First-principles data

When Fe₃PtNi₄ [Pmmm, no. 47] (-1% [100] uniaxial strain) is calculated with GGA-PBEsol, the computed E_gap is 0.00 eV.
We ran PET-OMAD-S (machine-learned potential) on Zr₃GeP [Cmcm, no. 63] and found that its atomic volume is 19.6 Å³/atom.
When RbNaMoF₆ [P312, no. 149] is calculated with SevenNet-0 (machine-learned potential), the c44 is 7.45 GPa, the Poisson's ratio ν_H in the Hill approximation is 0.339, the aggregate compressional wave velocity V_P is 3.033 km/s, the polycrystalline transverse sound velocity is 1.497 km/s and the Debye temperature (elastic) is 185.3 K.
We ran r²SCAN on CrMoO₆ [P4/mmm, no. 123] and found that its atomic volume is 12.7 Å³/atom.
When BaSr₂O₃ [C2/m, no. 12] is calculated with HSE06, the energy per atom referenced to the Immm atomic arrangement is -1.378 meV per atom.
We ran v2-sregTM on wurtzite GaAs [P6₃mc, no. 186] and found that its electron band mass is 0.05 m₀. Experimentally, GaAs (zincblende, F-43m) has an electron mass of 0.065 m_e (300 K).
When MgHgZnS₃ [P3m1, no. 156] is calculated with PET-MAD-S 1.6+D3(BJ) (machine-learned potential), the atomic volume is 22.3 Å³/atom.
We ran HSE06 on WCrSi₄C₆ [P3m1, no. 156] (ε_biax = +2.4% in the (0001) plane, all other strains zero) and found that its mean density of states in a window of roughly ±0.4 eV centred on E_F is 0.130 states/eV per atom, its degree of spin polarisation around E_F is 18.94 % and its highest spin moment of any atom is 2.430 μB.
When CrAl₂ [Pnma, no. 62] (FM state) is calculated with GGA-PBEsol, the net magnetization is 0.50 Bohr magnetons per atom.
We ran MACE-MPA-0 (machine-learned potential) on Co4NiVS8 [R3m] and found that its K_0 is 116 GPa.
We ran r²SCAN+D4 on CsSrP [P4/nmm] and found that its formation energy from the elements is -0.89 eV/atom.
We ran CAM-B3LYP on VCrCl₄I₂ [C2/m, no. 12] (remark: not the ground state) and found that its net magnetization is 0.62 Bohr magnetons per atom.